Calculated properties

wurtzite AlN, complex of an O-for-N substitution and a Si-for-Al substitution (O_{N}–Si_{Al}), charge +1, spin 1/2, about Cs symmetry, nucleus: N with 1 Si at 1.78 Å and 3 Al at 1.91 to 1.95 Å, 1.78 Å from the atom with the most spin by HSE06 (remark: this charge is never the stable one) -> principal ¹⁴N hyperfine value (smallest in size) 25.0 MHz, principal ¹⁴N hyperfine value (middle in size) 25.5 MHz, principal ¹⁴N hyperfine value (largest in size) 36.3 MHz, core-polarization part of the isotropic ¹⁴N hyperfine coupling -2.99 MHz